Crystal & Space group & System & Functional & Result & expt. \\
\hline
rutile HfO2 & P42/mnm & - & DFT (r2SCAN) & bulk elastic modulus 227 GPa & HfO2 (PbCl2 type, Pnma): bulk modulus 340 GPa \\
trigonal Hf$_{7}$Ge$_{2}$N$_{10}$ & #164 & - & DFT (r2SCAN) & calculated density 11.38 g/cm3; formation energy ΔE$_{cp}$ relative to the most competing phases 185 meV atom⁻¹; cohesive energy per atom 6.71 eV/atom; N(E$_{F}$) 0.21 per eV per atom & - \\
CoGe & Pnma & no spin & DFT (r2SCAN) & formation enthalpy 0.0 eV/atom & - \\
double perovskite Tl$_{2}$NiMnO$_{6}$(010) surface & - & - & DFT (r2SCAN) & surface energy per unit area 1.2 J/m2 & - \\
hexagonal Ta$_{4}$CN$_{3}$ & #187 & - & r2SCAN, from the Fermi surface & mean plasma frequency 3.91 eV & - \\
hexagonal La$_{2}$O$_{3}$(11-22) surface & #164 & - & DFT (r2SCAN) & surface energy per unit area 1.0 J/m2 & - \\
FeVO4 & Cmcm & - & r2SCAN+U & shear modulus 57 GPa; tensile modulus 143 GPa & - \\
hexagonal Ti$_{2}$SiN & #194 & temperature: 300 & DFT (r2SCAN) & relative weight of four-phonon processes in the scattering of heat-conducting phonons at room temperature (r2SCAN Boltzmann transport) 4.0 %; phonon mean free path at 50% cumulative lattice thermal conductivity at room temperature (BTE, r2SCAN) 61.2 nm & - \\